Computed values

r2SCAN meta-GGA run on TiAs2O6F2 (P-3, no. 147) (remark: doubtful: it includes the strain energy of another functional's geometry) finished: ΔEf = -2.07 eV per atom
r2SCAN meta-GGA run on anti-CdCl2-type diyttrium carbide, -0.8% biaxial strain parallel to (0001) finished: electronic DOS in a window of about ±0.2 eV centered on the Fermi energy = 0.767 states/eV per atom, mean Fermi velocity ⟨vF⟩ = 2.377 10⁵ m/s, strain energy Es = 1.839 meV atom⁻¹, ⟨σ∥⟩ (tension positive) = -1.581 GPa
r²SCAN+D3(BJ)-ATM run on CsPdBr3 (C2/m), +3% biaxial strain in the (100) plane finished: calculated Eg^dir = 1.466 eV
r2SCAN meta-GGA run on SrMgZn2 intermetallic (R-3m, no. 166), with the lattice vectors of SrMgCu2 finished: intrinsic resistivity at 300 K = 17.4 μΩ·cm